| formula | space group | system | method | remark | result |
|---|---|---|---|---|---|
| Ir2Cu3Ni3 | P2/c | 2 + 2 superlattice | r²SCAN+rVV10 | doubtful: it includes the strain energy of another functional's geometry | enthalpy of formation 0.11 eV/atom |
| MoSeTe | - | isolated sheet | PBE+SOC | doubtful | ionization energy 5.36 eV |